{"formula": "Cs2KCo3Se6", "sg": "C2/m", "case": "+2.4% biaxial strain in the (100) plane", "xc": "HSE06 hybrid DFT", "calculated smallest direct gap [eV]": 1.673, "energy relative to the unstrained cell [meV/atom]": 7.174, "mean in-plane stress, positive in tension [GPa]": 1.997}
{"formula": "TaWSe3Te", "sg": "P3m1", "case": "+1.5% shear strain between [0001] and [1-100]", "xc": "rVV10", "remark": "without LO-TO splitting", "highest zone-center phonon frequency [cm-1]": 273}
{"formula": "Ca2Sr4P3At3", "sg": "C2/m", "xc": "r2SCAN meta-GGA", "remark": "doubtful", "mean electron effective mass [m_e]": 0.47}
{"formula": "RhNbTaTi", "sg": "F-43m", "xc": "DFT (PBEsol)", "remark": "doubtful", "mean Fermi velocity [10⁵ m/s]": 3.089}
{"formula": "Al3Pt2", "sg": "R-3m", "xc": "r2SCAN meta-GGA", "volume [Å³/atom]": 15.1}
{"formula": "PbSnTe2", "sg": "R3m", "xc": "HSE06 hybrid DFT", "lattice constant a [Å]": 4.446, "lattice constant c [Å]": 24.52, "density [g/cm³]": 6.897, "mean distance to the nearest neighbour [Å]": 3.061, "shortest distance from Te to its first shell of neighbours [Å]": 3.028, "longest distance from Te to its first shell of neighbours [Å]": 3.389}
{"formula": "Te2PtS6", "sg": "C2/m", "xc": "r2SCAN+D3(BJ)", "mean distance from Te to its 6 nearest neighbours [Å]": 2.716}
{"formula": "ScPt2Sn", "sg": "P63/mmc", "xc": "WC", "density of states within about 0.2 eV of the Fermi level [states/eV per atom]": 0.442}